MACE-MPA-0 (machine-learned potential) gives Ta3NbCr4B8 [Cm] a heat of formation of -0.60 eV/atom.